DFT results

With r2SCAN, we obtain for AuInSnS3 in Cmcm, #63 an electron density of states mass of 0.91 m_e, an effective density of conduction states at 300 K of 2.2e+19 per cm³, a distance to the next conduction band of 0.26 eV, a hole mass of 0.47 m_e, a hole density of states mass of 0.85 m_e and an effective density of valence states at 300 K of 2e+19 per cm³. With r2SCAN, we obtain for Na3Sc2ZrS6 in C2/m, #12 a formation energy of -1.91 eV/atom. With r²SCAN+rVV10, we obtain for La8Ge3Se4S in R-3m a mean Bader charge (La) of 1.59 e, a mean Bader charge (Ge) of -1.88 e, a mean Bader charge (Se) of -1.41 e and a mean Bader charge (S) of -1.48 e. With r²SCAN+rVV10, we obtain for AgSb4 in P21/c, #14 a formation energy of 0.10 eV/atom. With r2SCAN, we obtain for Y2VPt9 in P4/mmm, #123 a formation energy of -0.87 eV/atom. Calculations on Ir2SnGe in P21/c, #14 with r2SCAN yield a formation energy of -0.32 eV/atom. Calculations on Ba2Pt6GaB in R-3m, #166 with r2SCAN yield a shear modulus of 26.4 GPa, a Young's modulus of 73.7 GPa, a Poisson ratio of 0.40, a density of 13 g/cm³, a hydrostatic bulk modulus of 117 GPa and a universal anisotropy index of 1.3. With r2SCAN, we obtain for BaLaON in Pmc21, #26 a hole mass (along a) of 0.66 m_e, a hole mass (along c) of 2.5 m_e and a hole mass (along b) of 7.6 m_e. With r2SCAN, we obtain for La4RhSi3 in Pmm2 a formation energy of -0.78 eV/atom. With r²SCAN+rVV10, we obtain for FeC6N2H4Br2 in Pmc21, #26 a hole mass (along b) of 16 m_e, a hole mass (along c) of 37 m_e and a hole mass (along a) of 38 m_e. With r2SCAN, we obtain for La2RhAgGa in P21/m, #11 an electrons per atom (filled shells, Ag 4d) of 9.7, a band centre from the Fermi level (filled shells, Ag 4d) of -5.14 eV, an electrons per atom (filled shells, Ga 4s) of 1.3, a band centre from the Fermi level (filled shells, Ga 4s) of -6.34 eV, an electrons per atom (filled shells, Ga 4p) of 2.2 and a band centre from the Fermi level (filled shells, Ga 4p) of -2.32 eV. Calculations on Sr4NTe2 in I4/mmm, #139 with r²SCAN+rVV10 yield a width of hyperbolic range of 0.09 eV and a mean interband ε2 from 800 to 2500 nm of 6.6. Calculations on Y4Ir3Ga16 in P4/mmm, #123 with r2SCAN yield a colour CIELAB (L*) of 80, a colour CIELAB (a*) of 1, a colour CIELAB (b*) of 1 and a colour CIELAB (C*) of 2. Calculations on YIr3Ga2 in P6/mmm with r2SCAN yield an elastic constant (C11) of 314 GPa, an elastic constant (C12) of 107 GPa, an elastic constant (C13) of 142 GPa, an elastic constant (C33) of 353 GPa and an elastic constant (C44) of 92.7 GPa. Calculations on Cu2SnTe3 in Cc with r²SCAN+rVV10 yield a states at the Fermi level per eV per atom of its element (Cu 3d) of 0.036, a states at the Fermi level per eV per atom of its element (Sn 5s) of 0.027, a states at the Fermi level per eV per atom of its element (Sn 5p) of 0.007, a states at the Fermi level per eV per atom of its element (Te 5s) of 0.002 and a states at the Fermi level per eV per atom of its element (Te 5p) of 0.066. Calculations on Li2RhPtCd2In2 in P-4m2, #115 with r2SCAN yield an electrons per atom (filled shells, Rh 4d) of 8.7, a band centre from the Fermi level (filled shells, Rh 4d) of -2.06 eV, an electrons per atom (filled shells, Pt 5d) of 9.2, a band centre from the Fermi level (filled shells, Pt 5d) of -3.24 eV, an electrons per atom (filled shells, Cd 4d) of 10 and a band centre from the Fermi level (filled shells, Cd 4d) of -9.12 eV. Calculations on ScGa6Al in P4/mmm with r2SCAN yield a mean Bader charge (Sc) of 1.43 e, a mean Bader charge (Ga) of -0.37 e and a mean Bader charge (Al) of 0.81 e. With r²SCAN+rVV10, we obtain for C12H15NO5S in P21, #4 an electrons per atom (filled shells, N 2p) of 3.9, a band centre from the valence band top (filled shells, N 2p) of -5.23 eV, an electrons per atom (filled shells, S 3p) of 1.4 and a band centre from the valence band top (filled shells, S 3p) of -6.99 eV. Calculations on Ti3WCu2 in P4/mmm with r2SCAN (remark: metallic, and in good metals electrons carry most of the heat) yield a bulk over shear modulus of 2.90, a longitudinal sound speed of 5.08 km/s, a transverse sound speed of 2.47 km/s, a mean sound speed of 2.77 km/s, a Debye temperature of 335 K and a minimum lattice thermal conductivity of 0.92 W/(m K). With r2SCAN, we obtain for ScIrPdGa in I-4m2, #119 an electrons per atom (filled shells, Sc 3d) of 1.8, a band centre from the Fermi level (filled shells, Sc 3d) of -2.97 eV, an electrons per atom (filled shells, Ir 5d) of 8.1, a band centre from the Fermi level (filled shells, Ir 5d) of -2.84 eV, an electrons per atom (filled shells, Pd 4d) of 9.2 and a band centre from the Fermi level (filled shells, Pd 4d) of -3.87 eV. Calculations on Hg2(H2S)(SH) in P1, #1 with r²SCAN+rVV10 yield a permittivity at 633 nm (ε1) of 5.6 and a permittivity at 633 nm (ε2) of 1.2. With r²SCAN shifted to the HSE06 gap, we obtain for RbTb(SeO4)2 in P-3, #147 a refractive index at 589 nm (across c) of 1.63 and a refractive index at 589 nm (along c) of 1.65. Calculations on Ca4AlN in Cmcm, #63 with r²SCAN+rVV10 yield an electrons per atom (filled shells, Al 3p) of 3.6, a band centre from the Fermi level (filled shells, Al 3p) of -0.84 eV, an electrons per atom (filled shells, N 2p) of 4.9 and a band centre from the Fermi level (filled shells, N 2p) of -2.31 eV. Calculations on KCaCrBr6 in P-31c, #163 with r²SCAN+U+rVV10 yield a mean Bader basin volume (K) of 21.8 Å³, a mean Bader basin volume (Ca) of 13.8 Å³, a mean Bader basin volume (Cr) of 10.3 Å³ and a mean Bader basin volume (Br) of 40.1 Å³.